Computed values

When Mg<sub>2</sub>Ge (dimagnesium germanide) (P-62m) is calculated with DFT (PBEsol), the lowest zone-center optical phonon frequency (negative if imaginary) is 68.60 cm^-1.
We ran SevenNet-l3i5 (machine-learned potential) on Pd<sub>3</sub>Sc<sub>2</sub>Ca (P4/mmm) (fixed CaSc<sub>2</sub>Ni<sub>3</sub> cell) and found that its lowest zone-center optical phonon frequency (negative if imaginary) is 62.57 cm^-1.
When AuLuO (P4/nmm) is calculated with SevenNet-l3i5+D3(BJ) (machine-learned potential), the lowest zone-center optical phonon frequency (negative if imaginary) is 39.09 cm^-1.
When Al<sub>3</sub>GaScAs<sub>5</sub> (Imm2) is calculated with DFT (r2SCAN), the lowest zone-center optical phonon frequency (negative if imaginary) is 47.13 cm^-1, the direction-averaged optical dielectric constant is 9.035 and the n<sub>avg</sub> (long-wavelength limit, mean over directions) is 3.006.
When Li<sub>5</sub>NBr<sub>2</sub> (Immm) (pressure: 8 GPa) is calculated with DFT (PBEsol), the lowest zone-center optical phonon frequency (negative if imaginary) is 98.06 cm^-1, the direction-averaged optical dielectric constant is 4.183 and the n<sub>avg</sub> (long-wavelength limit, mean over directions) is 2.045.
When ZrPbP<sub>2</sub>O<sub>8</sub> (P-3m1) is calculated with DFT (LDA), the lowest zone-center optical phonon frequency (negative if imaginary) is -71.88 cm^-1.
When In2PAs (R3m) (+3% biaxial strain in the (0001) plane) is calculated with GFN1-xTB (tight binding), the lowest zone-center optical phonon frequency (negative if imaginary) is 21.51 cm^-1.
When VNbTa<sub>3</sub>N<sub>5</sub> (P3m1) is calculated with DFT (PBEsol), the lowest zone-center optical phonon frequency (negative if imaginary) is 89.05 cm^-1.